DFT results

Calculations on a surface Ti atom (bonded to 9 Ti, and to 2 Cl and W of the adsorbate; 0.3 Å above the adsorbate-free surface's top heavy atom; one of 2 alike) beside the adsorbed product of the step WCl5 → WCl4* + Cl* on bare Ti(0001) (coverage 0.84 per nm²) with r2SCAN+rVV10 (remark: the product may have lower forms) yield a length of the shortest titanium–titanium bond of 2.90 Å, a maximum bond distance r$_{max}$(Ti–Ti) of 3.10 Å, a shortest Ti–Cl bond length to the adsorbate of 2.60 Å, a largest Ti(surface)–Cl(adsorbate) bond distance of 2.63 Å and a titanium–tungsten bond distance to the adsorbate of 3.09 Å.